DFT results

In substituting for Zn (site 4 of 5) in MgZn5S4Se2 [Cm] (1 in 10) was studied in DFT-HSE06, where its calculated widest DOS gap near the Fermi level E_F equals 2.175 eV and its calculated energy gap between occupied and unoccupied states equals 0.000 eV.